Simulation summary

| Formula | Symmetry | Case | Theory | Strain energy per atom [meV/atom] | Mean biaxial stress (tension positive) [GPa] |
|---|---|---|---|---|---|
| orthorhombic Sr2HfTiO6 | Pmm2 | (001) plane strained biaxially by -1.5% | PBEsol | 6.400 | -4.997 |